Compound & Space group & Functional & Result & observed \\
\hline
Ba4CaCo2N4 & P21/c & DFT-HSE06 & calculated minimum direct band gap 1.06 eV & - \\
LuHO & P21/c & DFT-r2SCAN & calculated minimum direct band gap 4.17 eV & - \\
Ga2Te & P42/ncm & r2SCANh & calculated minimum direct band gap 0.95 eV; calculated E$_{g}$ (with SOC) 0.95 eV; ρ 5.21 g/cc; formation energy ΔE$_{cp}$ relative to the most competing phases 13 meV per atom & - \\
BaPbTi2O6 & P63mc & r2SCANh & calculated minimum direct band gap 3.69 eV; calculated E$_{g}$ (with SOC) 3.43 eV; ρ 6.83 g/cc; formation energy ΔE$_{cp}$ relative to the most competing phases 27 meV per atom & - \\
LiP$_{3}$ & P1 & DFT-r2SCAN & calculated minimum direct band gap 1.74 eV & - \\
NaCoO2 & Pna21 & r2SCAN+U & calculated minimum direct band gap 1.74 eV & - \\
Ba$_{2}$LaGaTe$_{3}$Se$_{2}$ & Ima2 & DFT-r2SCAN & calculated minimum direct band gap 1.22 eV & - \\
strontium peroxide & I4/mmm & PBE0 & calculated minimum direct band gap 5.35 eV; calculated E$_{g}$ (with SOC) 5.33 eV; ρ 4.75 g/cc; formation energy ΔE$_{cp}$ relative to the most competing phases 26 meV per atom & density = 4.71 g/cm³ (tetragonal, X-ray density) \\